{"compound": "3C-SiC", "system": "complex formed by a N substitutional on Si and a Si vacancy defect, in the lowest form on its migration path", "method": "DFT-r2SCAN", "remark": "a rival form or path lies close; not checked against measurements", "lowest principal value of the elastic dipole (positive if it expands the crystal) (charge -1, Fermi level at the valence band top) [eV]": -19.6, "middle principal value of the elastic dipole (positive if it expands the crystal) (charge -1, Fermi level at the valence band top) [eV]": -18.2, "highest principal value of the elastic dipole (positive if it expands the crystal) (charge -1, Fermi level at the valence band top) [eV]": -4.4}